Calculated properties

At the r2SCAN level, tetragonal scandium monoboride (I4_1/amd) shows a ΔE_f of -0.52 eV per atom.
According to r2SCAN, rhombohedral Ti6Se7S2 (R-3) has a ΔE_f of -1.36 eV per atom.
At the r2SCAN level, hexagonal Ir3InB2 (P-62m) shows a ΔE_f of -0.27 eV per atom.
At the r²SCAN+U level, monoclinic Mn2AlO2F3 (Cm) shows a ΔE_f of -2.92 eV per atom.
According to HSE06, tetragonal NaBC2O6 (I-42d) has a ΔE_f of -1.72 eV per atom.
At the r2SCAN level, monoclinic PtTi2O6 (P2_1/c) shows a ΔE_f of -2.42 eV per atom.
At the r2SCAN level, NiGaAl (F-43m) shows a ΔE_f of -0.40 eV per atom.
According to r2SCAN, orthorhombic Ag2Zn2SiO5 (Cmcm) has a ΔE_f of -1.53 eV per atom.
According to r²SCAN+rVV10, alpha-arsenic(III) telluride (C2/m) has a ΔE_f of -0.01 eV per atom. In experiments on it, the formation enthalpy is -37.7 kJ/mol (monoclinic, 298.15 K).
At the r2SCAN level, monoclinic Ba3Sn4Ge2 (C2/m) shows a ΔE_f of -0.65 eV per atom.
According to HSE06+D3, Cr2SnTe5 (P21/m) has a ΔE_f of -0.41 eV per atom.
According to r²SCAN+rVV10, monoclinic ScMoSbO6 (C2/c) has a ΔE_f of -2.43 eV per atom.